[PBE+D3(BJ)] W2S3Se in Pmn2_1, No. 31: lattice parameter along the a axis = 3.185 Å, b = 12.35 Å, cell parameter along the c axis = 5.509 Å
[rVV10] W3MoS8 in P-6m2: lattice parameter along the a axis = 3.214 Å, cell parameter along the c axis = 24.93 Å
[PBE] La5YO9 in R3, No. 146: lattice parameter along the a axis = 6.748 Å, cell parameter along the c axis = 18.41 Å
[PBEsol] SiO2 in P21: lattice parameter along the a axis = 5.007 Å, b = 8.337 Å, cell parameter along the c axis = 5.087 Å
[PBEsol] TiGeSi in C2/c, No. 15: lattice parameter along the a axis = 4.875 Å, b = 8.358 Å, cell parameter along the c axis = 4.949 Å, ρ_calc = 5.617 g/cm³, ⟨dNN⟩ = 2.563 Å, β (conventional cell) = 119.4 deg
[PBEsol] Cs2S3 in Cc, Se substituting for S (4-fold site), 1 in 18: lattice parameter along the a axis = 7.569 Å, b = 10.99 Å, cell parameter along the c axis = 7.971 Å, mean dopant–neighbour distance over the 2 closest atoms = 2.237 Å, lattice volume change on a per-atom basis = 0.130 %
[PBE] CoAuAs2S2 in P2_1, No. 4: lattice parameter along the a axis = 5.877 Å, b = 5.914 Å, cell parameter along the c axis = 5.964 Å, ρ_calc = 7.528 g/cm³, ⟨dNN⟩ = 2.366 Å, β (conventional cell) = 90.09 deg
[PBEsol] YLuF6 in P2/m, No. 10, Zr dopant on an Y site, 1 out of 4: lattice parameter along the a axis = 4.253 Å, b = 3.855 Å, cell parameter along the c axis = 6.648 Å, mean dopant–neighbour distance over the 8 closest atoms = 2.217 Å, lattice volume change on a per-atom basis = -1.097 %
[PBEsol] Zr2Ga in I4/mcm, No. 140, Si dopant on a Ga site, 1 out of 8: lattice parameter along the a axis = 6.605 Å, cell parameter along the c axis = 5.396 Å, mean dopant–neighbour distance over the 10 closest atoms = 2.789 Å, lattice volume change on a per-atom basis = -0.579 %
[r2SCAN] TiSnS4, two-dimensional (2D) nanosheet: lattice parameter along the a axis = 3.545 Å, b = 6.255 Å, ⟨dNN⟩ = 2.476 Å, vertical distance between the top and bottom atoms = 2.876 Å, mean nearest-neighbour (NN) distance of titanium for a coordination number of 6 = 2.462 Å
[PBEsol] InGa2N3 in P6_3mc, No. 186, As dopant on a N site (next to 1 Ga and 3 In), 1 out of 18: lattice parameter along the a axis = 3.328 Å, cell parameter along the c axis = 16.50 Å, mean dopant–neighbour distance over the 4 closest atoms = 2.403 Å, lattice volume change on a per-atom basis = 3.944 %
[PBE] NiRu in P4/mmm: lattice parameter along the a axis = 2.595 Å, cell parameter along the c axis = 3.676 Å, ρ_calc = 10.71 g/cm³, ⟨dNN⟩ = 2.595 Å, minimum nearest-neighbour distance = 2.595 Å
[PBEsol] Ruddlesden-Popper Ba2ZrO4, Hf dopant on a Zr site, 1 out of 5: lattice parameter along the a axis = 4.173 Å, cell parameter along the c axis = 13.44 Å, mean dopant–neighbour distance over the 6 closest atoms = 2.079 Å, lattice volume change on a per-atom basis = -0.339 %
[PBEsol] Al2B3As5 in Cm, No. 8: lattice parameter along the a axis = 6.250 Å, b = 3.608 Å, cell parameter along the c axis = 15.36 Å
[PBE] SrPbTi2O6 in Pmm2, No. 25: lattice parameter along the a axis = 3.815 Å, b = 7.671 Å, cell parameter along the c axis = 4.748 Å
[PBEsol] InGaAsSb in P3m1, No. 156: lattice parameter along the a axis = 4.293 Å, cell parameter along the c axis = 7.151 Å, ρ_calc = 5.546 g/cm³, ⟨dNN⟩ = 2.610 Å, minimum nearest-neighbour distance = 2.574 Å
[PBE] Ni4GeSi3 in Pm, No. 6: lattice parameter along the a axis = 5.246 Å, b = 3.378 Å, cell parameter along the c axis = 5.688 Å, ρ_calc = 6.452 g/cm³, ⟨dNN⟩ = 2.303 Å, β (conventional cell) = 90.05 deg
[PBE+D3(BJ)] TiMo2NbS8 in P3m1, No. 156: lattice parameter along the a axis = 3.220 Å, cell parameter along the c axis = 23.81 Å
[r2SCAN] RuC2 in Pmmn: lattice parameter along the a axis = 2.539 Å, b = 4.268 Å, cell parameter along the c axis = 5.328 Å
[r2SCAN] Ge3Si3N8 in P-6, No. 174, O dopant on a N site (next to 3 Si), 1 out of 16: lattice parameter along the a axis = 7.886 Å, cell parameter along the c axis = 2.995 Å, mean dopant–neighbour distance over the 3 closest atoms = 1.807 Å, lattice volume change on a per-atom basis = 1.729 %
[PBE] Ge3Si in Cm, No. 8: lattice parameter along the a axis = 13.31 Å, b = 4.021 Å, cell parameter along the c axis = 11.34 Å
[PBE] AuGaTe2 in R3m, No. 160: lattice parameter along the a axis = 4.525 Å, cell parameter along the c axis = 21.56 Å, ρ_calc = 6.801 g/cm³, ⟨dNN⟩ = 2.697 Å, minimum nearest-neighbour distance = 2.647 Å
[PBE] ScCd3, (0001)-oriented film, with a thickness of about 7 Å: lattice parameter along the a axis = 6.409 Å, ⟨dNN⟩ = 3.082 Å, vertical distance between the top and bottom atoms = 5.072 Å
[PBE] GeSi2N4 in Pm, No. 6, In dopant on a Si site (site 4 of 4), 1 out of 8: lattice parameter along the a axis = 7.990 Å, b = 3.034 Å, cell parameter along the c axis = 7.879 Å, mean dopant–neighbour distance over the 4 closest atoms = 2.051 Å, lattice volume change on a per-atom basis = 5.018 %